DFT results

OH-terminated α-cristobalite SiO2(101) with 4.9 single Si-OH groups per nm², band of the torsion of OH bonded to Si (one mode per cell) at the reacting site after the step O-H* + Mo(NMe2)4 → O-Mo(NMe2)3* + HNMe2, 1.6 nm² cell; r²SCAN+rVV10 (remark: the product may have lower forms); share of the assigned vibration in the band: 79 %